crystal & method & remark & result \\
\hline
Fm-3m SrO(100) on Ia-3 Dy2O3(110) & r²SCAN+rVV10 with HSE06 band edges & 4f levels left out & valence band lineup (SrO measured from Dy$_2$O$_3$) 0.708 eV; conduction band lineup (SrO measured from Dy$_2$O$_3$) -0.00973 eV \\
Fm-3m LuN(100) on F-43m InP(110) & r²SCAN+rVV10 with HSE06 band edges & - & valence band lineup (LuN measured from InP) 0.415 eV; conduction band lineup (LuN measured from InP) 0.0966 eV \\